Simulation summary

We ran mTASK on BaAgBiTe3 [P21/m] and found that its mean electron mass is 0.29 m_e.
When Ca2MgTeO6 [C2/m] is calculated with rSCAN, the mean electron mass is 0.52 m_e.
We ran optB86b-vdW on Ca3GeF2 [Cmcm] and found that its mean electron mass is 0.17 m_e.
We ran r²SCAN on LiCd2InTe4 [I-42m] and found that its mean electron mass is 0.16 m_e.
We ran GGA-PBEsol on BaCa2Ta2O8 [R3m] and found that its mean electron mass is 0.45 m_e.
When RbLiI2 [Cmcm] is calculated with r²SCAN+D3(BJ), the mean electron mass is 0.34 m_e.
We ran EV93 on LiTaSe3 [R3c] and found that its mean electron mass is 0.47 m_e.
We ran GGA-PBEsol on Rb2K3AgO2Te [Pmm2] and found that its mean electron mass is 0.54 m_e.
We ran optB88-vdW on Na6H4IBr [C2/m] (remark: doubtful) and found that its mean electron mass is 0.53 m_e.
We ran vdW-DF-cx on NaAlBiH [P63mc] and found that its mean electron mass is 0.06 m_e.
When RbKAuP [Ama2] is calculated with GGA-PBEsol, the mean electron mass is 0.32 m_e.
We ran r²SCAN+D3(BJ) on Sc2Cl2IBr3 [P1] (remark: doubtful) and found that its mean electron mass is 1.68 m_e.
We ran HLE16 on MgCdSi2Sb2P2 [C2] and found that its mean electron mass is 0.15 m_e.
We ran r²SCAN on BaBeGeO4 [Cm] and found that its mean electron mass is 0.47 m_e.
When Li2CS3 [P21/m] is calculated with vdW-DF2 (remark: doubtful), the mean electron mass is 1.30 m_e.
We ran DFT-LDA on KNaCdSnS4 [I-4] (remark: doubtful: it relaxed to a cell whose proportions differ from the given one's by over 8%) and found that its mean electron mass is 0.26 m_e.
When Rb2SeBr4 [I4/mmm] is calculated with DFT-LDA, the mean electron mass is 0.64 m_e.
When Al2SiS [I-42d] is calculated with r²SCAN, the mean electron mass is 0.34 m_e.
We ran LMBJ on In2Ga4AsP3Sb2 [C2] and found that its mean electron mass is 0.09 m_e.
When Hf2Se4I3Br [P1] is calculated with HSE06+D3(BJ), the mean electron mass is 0.63 m_e.
We ran MS1 on potassium magnesium vanadate [Cmcm] and found that its mean electron mass is 4.98 m_e.
When AgIn2GaF6 [P-3m1] is calculated with r²SCAN, the mean electron mass is 0.59 m_e.
When Zn5S2Se2Te [Imm2] is calculated with r²SCAN+rVV10, the mean electron mass is 0.15 m_e.
When MgGeN2 [P63/mmc] is calculated with HSE, the mean electron mass is 0.22 m_e.